With MACE-MPA-0 (machine-learned potential), we obtain for Nb5TaS6 (P-31m) (+3% equibiaxial strain in (0001), other strain components zero) (remark: without LO-TO splitting) a highest optical phonon frequency at Γ of 330 1/cm. With r2SCAN, we obtain for Zr3N2O3 (Cmcm) (remark: without LO-TO splitting) a highest optical phonon frequency at Γ of 708 1/cm. Calculations on Mo2ReNbSe8 (Pmm2) (+3% equibiaxial strain in (010), other strain components zero) with rVV10 (remark: without LO-TO splitting) yield a highest optical phonon frequency at Γ of 290 1/cm. With PBEsol, we obtain for Cu6PtIr (P4/mmm) (remark: without LO-TO splitting) a highest optical phonon frequency at Γ of 246 1/cm.